Simulation summary

compound & symmetry & system & method & remark & result \\
\hline
wurtzite BeO & - & Ru$_\text{Be}$ defect & DFT-r2SCAN & the spin is unsure & number of singly occupied orbitals in the -3 charge state 1; number of singly occupied orbitals in the -4 charge state 0.0; on-site magnetic moment of Ru in the +3 charge state, integrated over the PAW sphere 0.69 μB; on-site magnetic moment of Ru in the +1 charge state, integrated over the PAW sphere 0.74 μB; on-site magnetic moment of Ru in the 0 charge state, integrated over the PAW sphere 1.55 μB; on-site magnetic moment of Ru in the -1 charge state, integrated over the PAW sphere 2.38 μB \\
rutile (TiO$_{2}$) & - & W$_\text{i}$ defect & DFT-r2SCAN & the spin is unsure; a lower state may be missing; the guest may have taken a host atom's site & number of singly occupied orbitals in the +6 charge state 0.0; number of singly occupied orbitals in the +4 charge state 0.0 \\
zinc-blende CdS & F-43m & Ge on S's site & DFT-r2SCAN & the spin is unsure & number of singly occupied orbitals in the +4 charge state 0.0; number of singly occupied orbitals in the +2 charge state 0.0; number of singly occupied orbitals in the 0 charge state 2; number of singly occupied orbitals in the -1 charge state 1; on-site magnetic moment of Ge in the 0 charge state, integrated over the PAW sphere 0.53 μB; on-site magnetic moment of Ge in the -1 charge state, integrated over the PAW sphere 0.26 μB \\